With r2SCAN, for the best-conducting or the mean polarisation, we obtain for Sr3CrS5 (space group P63/mcm) a photon energy at which transitions between bands give an ε2 of 1 for the best-conducting or the mean polarisation of 1.32 eV and an energy of the lowest plasmon for the best-conducting or the mean polarisation of 1.77 eV. Calculations on Sm2ScTaO7 (space group Imma) with HSE yield a formation energy of -3.5 eV/atom. Calculations on a (021)-oriented surface of Rh2ZrSi (space group Cmcm) with r²SCAN yield a surface energy of 2.2 J/m2. Calculations on Cu3GeH (space group Pm-3m) with r2SCAN+rVV10 yield a volume of 11 Å³/atom. With r²SCAN, we obtain for ZrTiN2 (space group P4/mmm) a resistivity at 300 K of a square wire 8 nm wide in r2SCAN, with any correction for spin-orbit coupling of 26.9 μΩ cm, a Drude lifetime of the electrons at 300 K in r2SCAN, with any correction for spin-orbit coupling of 3.2 fs, a phonon-limited resistivity at 77 K by Ziman's formula in r2SCAN, with any correction for spin-orbit coupling of 3.18 μΩ cm, a plasma energy in r2SCAN, with any correction for spin-orbit coupling of 7.74 eV, a rise of the phonon-limited resistivity with temperature at 300 K in r2SCAN, with any correction for spin-orbit coupling of 0.394 % per K and a ratio of the highest to the lowest resistivity by direction of 1.22. With rev-vdW-DF2, we obtain for KCuSe2 (space group P-421m) (nonmagnetic calculation) a formation energy of -0.5 eV/atom. Calculations on Si2Se (space group P21212) with HSE06+D3 yield a magnetic moment of 0.0 μB/atom. With Boltzmann equation in r2SCAN+U, we obtain for NiSnF4 (space group P-1) a share of the lattice thermal conductivity that is tunnelling between modes at 300 K by the Boltzmann equation in r2SCAN+U of 34.75 % and a mean width of the phonons, as a share of their frequency, in r2SCAN+U at 300 K of 7.1 %. With anisotropic Eliashberg theory in r2SCAN, we obtain for V2Al3 (space group P4/m) (spin-orbit: if heavy) a superconducting temperature by anisotropic Eliashberg theory in r2SCAN, with any correction for spin-orbit coupling of 1.1 K. With r²SCAN, we obtain for the (131) surface of Ca2GeO4 (space group Cmc21) a surface energy of 0.7 J/m2. With HSE, we obtain for CaMg2Ga2N4 (space group Cm) a lattice thermal conductivity in its best direction at 300 K by the Boltzmann equation in HSE06 of 14.31 W/(m K). Calculations on Zn2SnSiP4 (space group I-4) (element: Si) with r2SCAN, harmonic yield a root-mean-square displacement of Si along one axis at 298 K by r2SCAN of 0.079 Å. With r2SCAN+U+rVV10, we obtain for Ca2Ti3O8 (space group C2/m) a formation energy of -3.4 eV/atom. Calculations on YSbSe3 (space group Pnma) with DD-RSH-CAM with spin-orbit coupling yield a calculated band gap of 1.4 eV. Calculations on Ca2BiO4 (space group Pbam) with r²SCAN yield a calculated band gap of 0.0 eV. With r2SCAN's bands fitted to HSE06's (with spin-orbit coupling), we obtain for GaAl3As4 (space group P-43m) a band gap of the bands used, in HSE06 with spin-orbit coupling of 1.79 eV. With r2SCAN+rVV10, we obtain for ε-GaSe a density of 5.04 g/cm³, an energy above competing phases of -90 meV/atom and a cohesive energy of 3.54 eV/atom. In the lab, GaSe (hexagonal) shows a density of 5.03 g/cm³ (300 K). Calculations on TaCo2Al5 (space group I4/mmm) with r²SCAN yield a bulk modulus of 162 GPa. Calculations on AgScSe2 (space group P212121) with HSE yield a volume of 22 Å³/atom. Calculations on Ba5Ga2Bi (space group I4/mcm) with r²SCAN (remark: the magnetic order is undecided) yield a largest atomic moment of 0.11 μB, a magnetisation of 0.08 T and a size of the spin polarisation at Fermi level of 26 %. With HSE, we obtain for Cu2CdSnSeS3 (space group Cm) a calculated least direct gap of 1.00 eV and a calculated band gap with spin-orbit coupling of 0.98 eV. Calculations on ZrSnTe4 (space group Cmc21) with HSE06 with spin-orbit coupling where it matters, over all directions yield an electron effective mass of 0.48 m_e. With r2SCAN+rVV10, we obtain for HgCdSn2Sb4 (space group I-4) a calculated band gap of 0.0 eV. With r²SCAN, we obtain for Na3CoO3 (space group P-1) a largest atomic moment of 2.67 μB, a magnetisation of 0.00 T and a lead of parallel spins over the best other order of -5 meV per magnetic atom.